DFT results

When Nd2Co2In (Cmmm) is calculated with r2SCAN, Reuss's bound at 300 K, the bulk modulus in the Reuss approximation at T = 300 K from the r2SCAN meta-GGA is 62.3 GPa.
We ran r2SCAN, Reuss's bound at 300 K on LaCoNiAs2 (#129) and found that its bulk modulus in the Reuss approximation at T = 300 K from the r2SCAN meta-GGA is 122.7 GPa.
We ran r2SCAN+rVV10, Reuss's bound at 300 K on Mg2ScCr3S8 (#166) and found that its bulk modulus in the Reuss approximation at T = 300 K from the r2SCAN meta-GGA is 83.3 GPa.
When Ta2Si (I4/mcm) is calculated with r2SCAN, Reuss's bound at 300 K, the bulk modulus in the Reuss approximation at T = 300 K from the r2SCAN meta-GGA is 223.9 GPa.
When orthorhombic MgGeN2 (#33) is calculated with r2SCAN, Reuss's bound at 300 K, the bulk modulus in the Reuss approximation at T = 300 K from the r2SCAN meta-GGA is 156.9 GPa.
When σ-Nb2Pt is calculated with r2SCAN, Reuss's bound at 300 K, the bulk modulus in the Reuss approximation at T = 300 K from the r2SCAN meta-GGA is 220.5 GPa.
We ran r2SCAN, Reuss's bound at 300 K on MgHf3N4 (#166) and found that its bulk modulus in the Reuss approximation at T = 300 K from the r2SCAN meta-GGA is 222.6 GPa.
When ThCu2Si2 (#139) is calculated with r2SCAN, Reuss's bound at 300 K, the bulk modulus in the Reuss approximation at T = 300 K from the r2SCAN meta-GGA is 131.2 GPa.
We ran r2SCAN, Reuss's bound at 300 K on Sc2HfN3 (I4/mmm) and found that its bulk modulus in the Reuss approximation at T = 300 K from the r2SCAN meta-GGA is 229.2 GPa.
We ran r2SCAN, Reuss's bound at 300 K on La2Al2Sn3 (#12) and found that its bulk modulus in the Reuss approximation at T = 300 K from the r2SCAN meta-GGA is 50.7 GPa.
When La2Ga2Sn3 (#12) is calculated with r2SCAN, Reuss's bound at 300 K, the bulk modulus in the Reuss approximation at T = 300 K from the r2SCAN meta-GGA is 49.4 GPa.
We ran r2SCAN, Reuss's bound at 300 K on B2AsP (#115) and found that its bulk modulus in the Reuss approximation at T = 300 K from the r2SCAN meta-GGA is 150.3 GPa.